{"formula": "thermally driven atomic layer deposition of RhSi on RhSi(011) (MnP prototype, b < a < c, Si termination) with the [Rh(η5-C5H5)(C2H4)2] half-cycle followed by the SiH2Cl2 half-cycle", "case": "doses: 10 Pa for 2 s then 100 Pa for 10 s, with 5 s purges", "xc": "a mean-field microkinetic model on rev-vdW-DF2 (worse than guessing on published processes)", "remark": "this model missed its lab check; the model has no sink for the precursor's carbon, so any that stays limits growth; some by-products' volatility is assumed; rests on which adsorbates are assumed to crowd each other; the precursor may go on decomposing, so the real window may end far lower; the film may be impure", "bottom of the ALD process temperature window, scan of 50–400 °C [°C]": 325}
{"formula": "amorphous Ta2O5 between TiN(001) electrodes", "case": "mean line of the regular Ti atoms inside the electrode in a stack", "xc": "r²SCAN ΔSCF", "remark": "one small model of the interface", "BE(Ti 2p3/2) from the Fermi level after calibration against a single measured line [eV]": 455.12}
{"formula": "reaction C2* → 2 C* on Si-terminated tetragonal WSi2(112)", "xc": "rev-vdW-DF2", "remark": "not checked against measurements; the surface itself rearranges", "energy of reaction with all species adsorbed separately [eV]": 0.25}
{"formula": "clean (0001) surface of ruthenium", "case": "reaction SiMe3Cl → SiMe3* + Cl* (SiMe3Cl = chlorotrimethylsilane), lateral cell area 1.01 nm², under 10 Pa of gas", "xc": "transition-state theory on rev-vdW-DF2//r²SCAN+rVV10", "remark": "this method missed its lab check on sticking probabilities; with estimated vibrations", "common logarithm of the net per-site reaction rate in s⁻¹ at 150 °C, competition from other reactions ignored": 1.1, "common logarithm of the net per-site reaction rate in s⁻¹ at 250 °C, competition from other reactions ignored": 0.9, "common logarithm of the net per-site reaction rate in s⁻¹ at 350 °C, competition from other reactions ignored": 0.8, "common logarithm of the net per-site reaction rate in s⁻¹ at 450 °C, competition from other reactions ignored": 0.1}
{"formula": "gaseous Ga(acac)2", "case": "name: bis(acetylacetonato)gallium", "xc": "ωB97M-V without VV10//ωB97X-D3(BJ)", "electric dipole moment [D]": 6.16}
{"formula": "amorphous In-Zn-O with In:Zn = 1:3", "case": "10 O atoms (those within 4 Å of the defect) at interstitial H (charge -1; as H on metal; nearest metals In at 2.0 Å, In at 2.1 Å, Zn at 2.4 Å, Zn at 2.6 Å and Zn at 2.7 Å)", "xc": "r2SCAN", "remark": "not checked against measurements; a learned potential made the glass; usually not the lowest form at this charge; without the cell's charged background, about 0.2 eV higher per unit of positive charge", "mean O 1s ΔBE (initial state, same atoms, defective minus defect-free) [eV]": -0.17}
{"formula": "4H-SiC(0001), with one H on each top Si atom", "case": "etch step (*C)3SiH + HF(g) + HF(g) → (*C)3SiF + HF(g) + H2(g) (HF replacing H, with a second HF as the proton's relay), 0.98 nm² cell", "xc": "r²SCAN+rVV10", "remark": "not checked against measurements; on the hexagonally stacked one of this polytype's two terraces", "coadsorption energy E_coads of both reactant molecules (negative = bound) [eV]": -0.49, "reaction energy ΔEr (free reactants → free products) [eV]": -1.39, "reaction energy ΔEr (free reactants to adsorbed products, desorption excluded) [eV]": -1.67, "ΔE_des for removal of both gas-phase products [eV]": 0.29}
{"formula": "the reaction SiF2* → SiF* + F* on Si-terminated PtSi(011) (axes b < a < c)", "xc": "rev-vdW-DF2", "r(F···Si) of the scissile bond in the transition structure [angstrom]": 2.22, "abs(ν_imag) at the TS, rigid slab [1/cm]": 107, "Bader charge on the adsorbate in the transition state (net) [e]": 0.12, "zero-point energy correction to the forward activation energy [eV]": -0.02}
{"formula": "a-In–Ga–Zn–O with cation ratio In:Ga:Zn = 3:1:1", "case": "Zn atom (bonded to 5 O; 2.87 Å from the defect) at interstitial H (charge +1; as a hydroxyl; nearest metals Zn at 2.4 Å, Zn at 2.4 Å, In at 2.6 Å, Zn at 2.8 Å and Zn at 2.9 Å)", "xc": "LAK on r²SCAN geometries", "remark": "such values missed their lab check; a learned potential made the glass; the sign means little, as η is near 1", "nuclear quadrupole coupling constant C_Q of ⁶⁷Zn [MHz]": -26.1}
{"formula": "gaseous SiMe2(NMe2)", "case": "name: (dimethylamido)dimethylsilicon", "xc": "CCSD(T)//ωB97X-D3(BJ)", "remark": "not checked against measurements", "vertical IP [eV]": 6.38, "adiabatic ionization potential [eV]": 5.43, "E(neutral) − E(anion) with both at the neutral equilibrium geometry [eV]": 0.26, "electron affinity (adiabatic) [eV]": 0.89, "vertical detachment energy of the anion [eV]": 1.64}
{"formula": "Ni2Al3", "sg": "P-3m1", "case": "migration of a lattice Ni atom into a neighboring V_Ni site, jump vector (0.33, 0.67, -0.29) in fractional coordinates, jump length 2.72 Å", "xc": "LAK + a wind-force scattering model", "remark": "the same calculation in r2SCAN missed its lab check; its sign is often wrong in transition metals", "wind effective charge–resistivity product K for current along the hop direction (negative if the atom is pushed with the electrons) [μΩ-cm]": -389}
{"formula": "the hcp Ru(0001) / CsCl-type OsSi(110) junction", "case": "listed from the bottom up, matched at 15:8 surface cells, strained by up to 1.2%, close-packed rows parallel", "xc": "PBEsol + Landauer transport", "remark": "the same calculation in r2SCAN missed its lab check on sharp joins of pure metals; an idealized interface", "RA [fΩ m²]": 3.73, "electron reflection coefficient R (mean), bottom Ru side incidence [%]": 88.1, "mean electron reflection probability, upper OsSi side [%]": 59.3, "ballistic Landauer conductance per unit area [×10¹⁵ S/m²]": 0.1976}
{"formula": "gaseous BF3(PMe3)⁺", "case": "doublet, in loosely held pieces, cation of: trifluoro(trimethylphosphine)boron", "xc": "ωB97X-D3(BJ)", "Hirshfeld charge of the boron atom [e]": 0.44, "least positive fluorine partial atomic charge (Hirshfeld) [e]": -0.14, "most positive stockholder (Hirshfeld) charge of any F atom [e]": -0.12, "Hirshfeld spin density on B": 0.01, "least positive Hirshfeld spin population of any fluorine atom": 0.00, "highest Hirshfeld spin population among the fluorine atoms": 0.01}
{"formula": "pristine rhodium (111) substrate", "case": "Cl atom (in CH3Cl2Si; bonded to Si, and to Rh of the surface; one of 2 alike) of reacted SiMeCl3 (split into CH3Cl2Si (on Rh) and Cl (on Rh)), adsorbate coverage of 1.01 per nm²", "xc": "r²SCAN+rVV10", "remark": "other products may be lower", "bonded Cl–Si distance [angstrom]": 2.17, "adsorbate–substrate bond distance d(Cl–Rh) [angstrom]": 2.53, "height above the topmost non-hydrogen atom of the adsorbate-free surface [angstrom]": 2.6}
{"formula": "a-In–Ga–Zn–O with cation ratio In:Ga:Zn = 1:3:6", "case": "Zn atom (neighbours O at 1.85, 1.88 and 1.91 Å; nearest metal Zn at 3.04 Å; 2.62 Å from the defect) at an O vacancy (charge +2; the missing O was bonded to 1 Ga and 3 Zn; nearest metals Ga at 2.1 Å, Zn at 2.4 Å, Zn at 2.4 Å, Zn at 2.6 Å and Zn at 2.9 Å)", "xc": "LAK on r²SCAN geometries", "remark": "such values missed their lab check; a learned potential made the glass; includes a lasting rearrangement of the glass", "nuclear quadrupole coupling constant C_Q of ⁶⁷Zn [MHz]": 59.6, "EFG tensor asymmetry": 0.09}
{"formula": "amorphous Si3N4 with surface densities of 4.3 NH2 and 4.3 NH per nm²", "case": "reaction N-H* + HfCpCl3 → N-Hf(C5H5)Cl2* + HCl (HfCpCl3 = trichloro(cyclopentadienyl)hafnium) at a full inhibitor layer of acetic acid (bound by AcOH + NH2* → C2H3O2* + NH3; 4.3 per nm²), lateral cell area 1.16 nm², under 10 Pa of gas", "xc": "transition-state theory on optB88-vdW//r²SCAN+rVV10", "remark": "not checked against measurements; its edge-sharing tetrahedra may be unusually reactive; one patch of a glass that a learned potential made; the slab has a lower form; with estimated vibrations", "log10 of the forward rate constant from the adsorbed state (s⁻¹) at 250 °C": -3.4}
{"formula": "low-k organosilicate glass (SiCOH) with a 1:1 CH3:Si ratio (Si22C22O33H66 supercell)", "case": "reaction Si-CH3 + H2 → Si-H + CH4 of one molecule with one Si-CH3 bond, attack at the Si of one SiO3C1 unit, 1.85 Å bond taken as typical, leaving C attached to 3 H and 1 Si at 110°, 111° and 112° to this bond", "xc": "r²SCAN on r²SCAN+rVV10 geometries", "remark": "not checked against measurements; the glass is a bond-switching model", "ΔE(free molecule + empty glass → pre-reaction complex) [eV]": 0.09}
{"formula": "alpha-GaN", "case": "defect pair of a B-for-Ga substitution and a Mg-for-Ga substitution, charge -1, C1 symmetry, local vibrational mode: the 7th highest of 8, in a phonon gap", "xc": "r2SCAN", "proportion of the vibrational mode's kinetic energy localised on the boron of the defect": 0.24, "normalized kinetic energy distribution (KED) weight in the mode for a neighboring N atom 1.69 Å away from the defect's B": 0.17, "normalized kinetic energy distribution (KED) weight in the mode for a neighboring N atom 1.67 Å away from the defect's B": 0.13, "normalized kinetic energy distribution (KED) weight in the mode for a neighboring N atom 1.71 Å away from the defect's B": 0.13, "normalized kinetic energy distribution (KED) weight in the mode for a neighboring N atom 1.59 Å away from the defect's B": 0.11, "angle between the c axis and the displacement of the defect B atom [°]": 51}
{"formula": "clean Si-Co-Si trilayer-terminated CoSi2(111)", "case": "surface Si atom (bonded to 3 Co and Si, and to O of the adsorbate; level with the adsorbate-free surface's top heavy atom) beside reacted H2O2 (split into OH (on Si) and OH (on Co and Si)), adsorbate coverage of 0.91 per nm²", "xc": "PBEsol ΔSCF on r²SCAN+rVV10 geometries", "remark": "its lab check passed, but had no case like this; other products may be lower", "Si 2p3/2 core-electron binding energy (CEBE) from EF on a scale anchored to one measured line [eV]": 99.76, "XPS chemical shift of Si 2p3/2 from the substrate component [eV]": 0.18}
{"formula": "TaN", "sg": "P-6m2", "case": "free-standing 0.44 nm thick (11-20) film, 3 atomic layers, 300 K, current along [0001]", "xc": "RPBE on rescaled r²SCAN geometries", "remark": "not checked against measurements", "ballistic Landauer conductance per unit width at μ − EF = -0.2 eV [G₀/nm]": 6.08, "ballistic Landauer conductance per unit width at μ − EF = -0.1 eV [G₀/nm]": 5.67, "ballistic Landauer conductance per unit width at μ − EF = +0.1 eV [G₀/nm]": 5.03, "ballistic Landauer conductance per unit width at μ − EF = +0.2 eV [G₀/nm]": 5.36}
{"formula": "amorphous In-Zn-O with In:Zn = 1:1", "case": "O atom (bonded to 3 In and 1 Zn; 2.51 Å from the defect) at interstitial H (charge -1; as a hydroxyl; nearest metals In at 2.6 Å, In at 2.6 Å, Zn at 2.7 Å, In at 2.7 Å and In at 2.9 Å)", "xc": "HSE06 on r²SCAN geometries", "remark": "such values missed their lab check; a learned potential made the glass; it may ionize in a larger cell; metals trap two of the electrons, and in HSE06 such forms are almost never as stable as charge +1", "electric quadrupole coupling constant C_Q of the O-17 nucleus [MHz]": 2.72}
{"formula": "zinc-blende AlAs", "case": "P interstitial defect, chemical potentials referenced to the elemental phases", "xc": "HSE06", "remark": "a lower state may be missing; the guest may have taken a host atom's site; not checked against measurements", "defect formation energy at the valence band maximum (q = +1) [eV]": 2.30}
{"formula": "C2H6(ads) → C2H5(ads) + H(ads) on the Ir(211) surface", "xc": "rev-vdW-DF2", "r(C···H) of the scissile bond in the transition structure [angstrom]": 1.45, "abs(ν_imag) at the TS, rigid slab [1/cm]": 825, "Bader charge on the adsorbate in the transition state (net) [e]": 0.03, "zero-point energy correction to the forward activation energy [eV]": -0.10}
{"formula": "decomposition of the OH adsorbate to H and O adatoms on aluminum-terminated theta-CuAl2(001)", "xc": "rev-vdW-DF2", "remark": "not checked against measurements", "energy of reaction with all species adsorbed separately [eV]": -0.71}
{"formula": "TiN(100) (clean surface)", "case": "reaction Mo(C6H6)2 → C12H11Mo* + H* (by C-H scission, on the surface's metal atoms) at a full inhibitor layer of bis(dimethylamino)dimethylsilane (bound by SiMe2(NMe2)2 → SiC4H12N* + C2H6N*; 1.1 per nm²), less one molecule per cell,, A = 1.78 nm² per cell", "xc": "r²SCAN+rVV10", "remark": "its electronic state is in doubt", "atoms-in-molecules (AIM) charge of the reacting Ti atom at the transition state [e]": 1.85, "atoms-in-molecules (AIM) charge of the reacting C atom at the transition state [e]": -0.30, "atoms-in-molecules (AIM) charge of the reacting H atom at the transition state [e]": -0.24}
{"formula": "perovskite SrTiO3 with 1 Sr replaced by La and 1 Ti by Al in a supercell of 4 formula units", "case": "lowest-energy arrangement considered, 0% biaxial epitaxial strain, (111) film, SG P1", "xc": "PBEsol", "remark": "not checked against measurements; for one orientation of the dopants", "lowest zone-centre optical mode frequency (20-atom cell, LO–TO splitting neglected) [1/cm]": 53, "maximum zone-center optical frequency ω_max for the 20-atom cell excluding LO-TO splitting [1/cm]": 810}
{"formula": "F/W(110) (single adatom)", "xc": "transition-state theory on PBEsol with r²SCAN+rVV10's prefactor", "remark": "the same calculation in r2SCAN+rVV10 missed its lab check on barriers; only a scale, as the barrier is under 3 kT", "hopping rate per path in the second easiest direction at 400 °C [s⁻¹]": 3.7e+11}
{"formula": "gas-phase reaction Bi(NEtMe)3 + H2O → Bi(NEtMe)2(OH) + HNEtMe", "xc": "ωB97M(2)//PBE0-D3(BJ)", "remark": "not checked against measurements", "reaction enthalpy at 298 K [kJ mol⁻¹]": -24.4}
{"formula": "gaseous Si(OH)(OEt)3", "case": "name: triethoxy(hydroxy)silane", "xc": "ωB97M-V//ωB97X-D3(BJ)", "oxygen 2p content of the orbital vacated by vertical electron removal [%]": 73, "carbon 2p content of the orbital vacated by vertical electron removal [%]": 17, "hydrogen 1s content of the orbital vacated by vertical electron removal [%]": 7, "r_rms of the orbital vacated on vertical ionisation [angstrom]": 2.1}
{"formula": "one Ag atom on a free-standing octahedral (1T) HfSe2 monolayer missing one Se atom from its upper face", "case": "adatom arriving from the upper side, at its relaxed position", "xc": "r²SCAN+rVV10", "Bader partial charge of silver [e]": -0.43, "nearest-neighbour Ag–Hf distance [angstrom]": 2.90}
{"formula": "first transition state in the aqueous cleavage of the Si-C bond of Si(OSiH3)2(OH)-CH3 (a cluster model of a low-k organosilicate) by F⁻", "case": "3 further explicit waters, etchant at 1 mol/L, associative path; at this point: Si-F forms", "xc": "B3LYP-D4/C-PCM", "d(Si–C) for the bond to the leaving group [angstrom]": 1.855, "imaginary frequency (absolute value) [1/cm]": 129, "forming Si–F bond distance [angstrom]": 2.233, "angle between the forming bond and the leaving-group bond [°]": 84}
{"formula": "gas-phase dissociative ionization e⁻ + AlMe(PH3) → AlMe⁺ + PH3 + 2 e⁻", "xc": "ωB97M-V//ωB97X-D3(BJ)", "remark": "not checked against measurements", "thermochemical threshold at 0 K [eV]": 7.82}